r2SCAN gives a thin film exposing the (110) face of PtPdCu₂ (about 8 Å thick, with Au for the outermost Cu) a work function of 5.4 eV.